Rb2YScS4 (P2/m) by DFT-PBEsol → harmonic average of the effective mass of holes over crystal directions 0.504 m₀, Voigt–Reuss–Hill shear modulus 30.34 GPa, Young's modulus (Voigt–Reuss–Hill average) 75.45 GPa, VRH Poisson's ratio 0.243, longitudinal wave speed cL in a polycrystal 4.987 km s⁻¹
Cd3 Cl2 I1 N1 (#6) by vdW-DF3-opt2 (remark: doubtful) → harmonic average of the effective mass of holes over crystal directions 0.376 m₀
Cd1 Pb2 S2 Se1 (#8) by DFT-r2SCAN (remark: doubtful) → harmonic average of the effective mass of holes over crystal directions 0.528 m₀
ordered Mg0.5Cd0.5O (#122) by mBJ (remark: doubtful) → harmonic average of the effective mass of holes over crystal directions 2.355 m₀
Ba4 F1 I1 N2 (#166) by DFT-PBEsol → harmonic average of the effective mass of holes over crystal directions 2.271 m₀, Voigt–Reuss–Hill shear modulus 21.08 GPa, Young's modulus (Voigt–Reuss–Hill average) 54.86 GPa, elastic constant C11 76.51 GPa, elastic constant C12 31.78 GPa
As2 In2 O1 Rb2 (#12) by TASK (remark: doubtful) → harmonic average of the effective mass of holes over crystal directions 0.691 m₀
Ca1 Fr2 H4 (#139) by DFT-r2SCAN → harmonic average of the effective mass of holes over crystal directions 0.928 m₀
Mg4SiGeO8 (F-43m) by mTASK → harmonic average of the effective mass of holes over crystal directions 2.160 m₀
Al1 As1 O4 (#63) by DFT-r2SCAN (remark: doubtful) → harmonic average of the effective mass of holes over crystal directions 2.817 m₀
Al1 O4 V1 (#63) by DFT-r2SCAN → harmonic average of the effective mass of holes over crystal directions 1.935 m₀, maximum phonon frequency at Γ (simulation cell) 998.1 1/cm
In1 La1 Se2 (#11) by DFT-r2SCAN → harmonic average of the effective mass of holes over crystal directions 0.908 m₀
ordered Hg0.5Zn0.5Se0.75Te0.25 (#115) by TASK → harmonic average of the effective mass of holes over crystal directions 0.194 m₀
Ga3 P3 S3 Tl2 (#6) by r2SCAN+SOC → harmonic average of the effective mass of holes over crystal directions 1.038 m₀
Ga1 Ge1 Na1 Se4 (#82) by vdW-DF3-opt2 → harmonic average of the effective mass of holes over crystal directions 0.814 m₀
Pb4 S3 Se2 Zn1 (#160) by LAK → harmonic average of the effective mass of holes over crystal directions 0.463 m₀
Ba1 O6 Ti1 W1 (#149) by DFT-r2SCAN → harmonic average of the effective mass of holes over crystal directions 1.097 m₀
Al2AsSb (I-42d) by rSCAN → harmonic average of the effective mass of holes over crystal directions 0.270 m₀
La1 Li1 Se2 (#166) by DFT-PBEsol → harmonic average of the effective mass of holes over crystal directions 0.770 m₀, Voigt–Reuss–Hill shear modulus 21.03 GPa, Young's modulus (Voigt–Reuss–Hill average) 53.87 GPa, elastic constant C11 82.76 GPa, elastic constant C12 29.87 GPa
Al1 As1 Ga2 P2 (#8) by DFT-PBEsol → harmonic average of the effective mass of holes over crystal directions 0.217 m₀, Voigt–Reuss–Hill shear modulus 47.33 GPa, Young's modulus (Voigt–Reuss–Hill average) 118.7 GPa, VRH Poisson's ratio 0.254, empirically estimated Vickers hardness 7.147 GPa
Cd1 F6 Si1 (#225) by SCAN+rVV10 (remark: doubtful) → harmonic average of the effective mass of holes over crystal directions 3.933 m₀
Bi4Te3S3 (Pmn21) by r2SCAN+D4 → harmonic average of the effective mass of holes over crystal directions 0.649 m₀
Mg1 O6 S2 (#146) by rVV10 (remark: doubtful) → harmonic average of the effective mass of holes over crystal directions 2.743 m₀
Ba2 Li2 S5 Zr1 (#12) by TASK → harmonic average of the effective mass of holes over crystal directions 0.790 m₀
AgSbTe (C2/c) by DFT-r2SCAN (remark: doubtful) → harmonic average of the effective mass of holes over crystal directions 0.279 m₀